Computed values

r2SCAN+rVV10 predicts that ClO<sub>3</sub>PbV (No. 62) has a formation energy of -2.14 eV/atom.
r2SCAN+rVV10 predicts that Ta<sub>2</sub>RhIrSn<sub>2</sub> intermetallic (No. 122) has a formation energy of -0.57 eV/atom.
r2SCAN predicts that Al3BN4 (Pm) has a formation energy of -1.34 eV/atom.
PBE gives MnPdAu (I4mm) a formation energy of -0.17 eV/atom.
r2SCAN predicts that ZrTi2Cr3Ge3 (Amm2) has a formation energy of -0.47 eV/atom.
r2SCAN gives the lithium gadolinium oxide LiGdO<sub>2</sub> (No. 166) a formation energy of -2.94 eV/atom.
PBE predicts that Sc3Rh5B2 (P4/mbm) has a formation energy of -0.88 eV/atom.
r2SCAN predicts that the thallium lead bismuth fluoride TlPbBiF<sub>6</sub> (No. 174) has a formation energy of -2.44 eV/atom.